Calculated properties

## C in Fd-3m, Na on C's site, charge 0, spin 3/2, about Td symmetry, nucleus: Na with 12 C at 1.90 to 2.57 Å, part of the defect, 1.9 Å from the atom with the most spin
DFT-HSE06 results
remark: the isotropic part lacks core polarization
²³Na A-tensor eigenvalue with the smallest absolute value: -40.6 MHz
principal ²³Na hyperfine coupling constant (intermediate in magnitude): -40.6 MHz
principal ²³Na hyperfine coupling constant (largest in magnitude): -40.6 MHz